First-principles data

D022 titanium trialuminide (I4/mmm) (-1.6% uniaxial strain along [110]) was studied in LDA (remark: without LO-TO splitting), where its highest Γ-point phonon frequency equals 382 1/cm.
tetragonal PTO (-2.4% biaxial strain in the (110) plane) was studied in vdW-DF-cx (remark: doubtful: it includes the strain energy of another functional's geometry), where its energy difference ΔE with respect to the unstrained lattice equals -5.431 meV atom⁻¹.
Within HSE06@PBE, Mg2GeSiO6 (R3) is found to have a calculated E_gap of 6.54 eV.
cubic Sn₆SrBa (Fm3̄m) was studied in r2SCAN, where its atomic volume equals 29.5 A^3/atom.